Calculated properties

crystal; symmetry; experiment; functional; remark; net magnetic moment [μB/atom]
CdCaSr; P42/mcm, No. 132; -; DFT (r2SCAN); -; 0.00
FeVO3; Cmcm; FeVO3 (phase not stated): saturation moment per atom = 0.03 μB (4.2 K, at 11 kG, weak net moment, vibrating coil magnetometer); r2SCAN+U; -; 1.00
LiMnO6P; P42/m, No. 84; -; hybrid DFT (HSE06); -; 0.00
sodium triborate (NaB3O5); P21, No. 4; -; DFT (r2SCAN); -; 0.00
HfLu2O4F2; P-3m1, No. 164; -; hybrid DFT (HSE06); -; 0.00
La4Cu3ReO12; Pmmn; -; DFT (r2SCAN); the magnetic order is undecided; 0.10
Al2IrLaSi; I4mm, No. 107; -; DFT (r2SCAN); -; 0.00
AuNa2As; Cmcm, No. 63; -; HSEsol; -; 0.00
CdY2O2Br4; P21/m, No. 11; -; DFT (r2SCAN); -; 0.00
SnGaCuSe4; I-4, No. 82; -; r2SCAN+rVV10; -; 0.00
Na2LiAlH6; Fm-3m; -; DFT (r2SCAN); -; 0.00
RhMn2; I4/mmm, No. 139; -; DFT (r2SCAN); -; 0.00
Tl4I3Br; Im-3m; -; r2SCAN+rVV10; -; 0.00
MnSr2Ge2O7; P-421m, No. 113; -; r2SCAN+U; -; 0.00
Al4MgCa; P63mc, No. 186; -; DFT (r2SCAN); -; 0.00
Au2AgGd2; I4mm, No. 107; -; DFT (r2SCAN); -; 0.00